Calculated properties

| Compound | Symmetry | experiment | Theory | Remark | Result |
|---|---|---|---|---|---|
| wurtzite AlN | P63mc | bulk modulus 202 GPa (wurtzite) | PBEsol+D3 | - | bulk modulus 201 GPa |
| Zr2NTe | P4/mmm | - | SevenNet-0 (machine-learned potential) | without LO-TO splitting | highest zone-center phonon frequency 336 cm⁻¹ |